When one impact of a neutral 25 eV Ar atom on Si(100)-(2×1) surface with all dimers doubly occupied by H (one per dimer atom) (incident along the normal, on a line that passes 1.92 Å from Si 1.2 Å below the top and 0.14 Å from Si 2.5 Å below the top, slab at 0 K, depths below the host's highest atom, negative above it) is calculated with r2SCAN molecular dynamics (remark: one trajectory, not a mean), the distance from the projectile to the nearest atom at 40.2 fs is 1.60 Å, the distance from the projectile to the nearest atom at 42.1 fs is 1.64 Å, the distance from the projectile to the nearest atom at 166.7 fs is 3.24 Å, the distance from the projectile to the nearest atom at 292.1 fs is 2.59 Å, the distance from the projectile to the nearest atom at 417.5 fs is 2.67 Å and the distance from the projectile to the nearest atom at 542.9 fs is 2.76 Å. When one impact of a neutral 14.3 eV Xe atom on bare Pt(111) (incident at 45° from the normal, on a line that passes 1.09 Å from Pt at the top and 1.00 Å from Pt at the top, slab at 0 K, depths below the host's highest atom, negative above it) is calculated with r2SCAN molecular dynamics (remark: one trajectory, not a mean), the distance from the projectile to the nearest atom at 1.3 fs is 4.43 Å, the distance from the projectile to the nearest atom at 16.5 fs is 3.95 Å, the distance from the projectile to the nearest atom at 30.6 fs is 3.57 Å, the distance from the projectile to the nearest atom at 44.8 fs is 3.27 Å, the distance from the projectile to the nearest atom at 59 fs is 2.75 Å and the distance from the projectile to the nearest atom at 73.7 fs is 2.20 Å. We ran r2SCAN molecular dynamics on one impact of a neutral 25 eV He atom on pristine W(100) (incident along the normal, on a line that passes 1.87 Å from W at the top and 1.94 Å from W at the top, slab at 0 K, depths below the host's highest atom, negative above it) (remark: one trajectory, not a mean) and found that its distance from the projectile to the nearest atom at 0.4 fs is 3.51 Å, its distance from the projectile to the nearest atom at 2.3 fs is 2.98 Å, its distance from the projectile to the nearest atom at 4.1 fs is 2.51 Å, its distance from the projectile to the nearest atom at 6.1 fs is 2.13 Å, its distance from the projectile to the nearest atom at 8 fs is 1.90 Å and its distance from the projectile to the nearest atom at 10.2 fs is 1.27 Å. When one impact of a neutral 48 eV Ar atom on graphite(0001) slab (incident along the normal, aimed at a point 0.1 Å from the middle of the widest gap between the top atoms, on a line that passes 1.32 Å from C at the top and 1.36 Å from C at the top, slab at 0 K, depths below the host's highest atom, negative above it) is calculated with r2SCAN molecular dynamics (remark: one trajectory, not a mean), the distance from the projectile to the nearest atom at 57 fs is 2.68 Å, the distance from the projectile to the nearest atom at 74.9 fs is 2.52 Å, the distance from the projectile to the nearest atom at 86.1 fs is 2.77 Å, the distance from the projectile to the nearest atom at 96.7 fs is 3.09 Å and the distance from the projectile to the nearest atom at 107.6 fs is 3.63 Å.